At the vdW-DF level, Au5CuSn6 [P-3m1] shows a heat of formation of -0.02 eV/atom.

At the SevenNet-0 (machine-learned potential) level, Ca2TiRuO6 [Fm-3m] shows a heat of formation of -2.42 eV/atom.

At the MACE-MPA-0 (machine-learned potential) level, KBiZr2O6 [Fm-3m] shows a heat of formation of -2.53 eV/atom.

According to PBE+U, Ba5EuGe6Si2 [Cmmm] has a heat of formation of -0.53 eV/atom.